* [Au(CH$_{2}$N$_{5}$)(H$_{2}$O)]⁰(aq), linear, singlet, ligand bound by 1 ring N; ligand, in any protonation state: 5-aminotetrazolate: B3LYP-D4/C-PCM with no outer waters Au–N(ring) distance 1.999 Å, bond length R(Au–OH₂) 2.090 Å